hexagonal barium fluoride (BaF<sub>2</sub>) in P-62m; r2SCAN, of the electrons alone, at long wavelengths; optical refractive index: 1.571; linear birefringence: 0.013; vs lab value: BaF2 (Fm-3m): refractive index = 1.5 (rounded value)
Ruddlesden–Popper Ti<sub>2</sub>Nd<sub>2</sub>O<sub>5</sub>S<sub>2</sub>; r2SCAN, of the electrons alone, at long wavelengths; optical refractive index: 2.491; linear birefringence: 0.006